DFT results

r2SCAN+rVV10 run on V_S + F near the interface of amorphous Al2O3 on single-layer MoS2, 1.5 Å from interface 1 in monolayer MoS2 (remark: one site in one model; a broken-symmetry spin state; includes a wider rearrangement of the stack; not checked against measurements) finished: binding energy (positive if bound) relative to interstitial F 1.8 Å into the amorphous Al2O3 (Fermi level at the CBM of monolayer MoS2) = -0.39 eV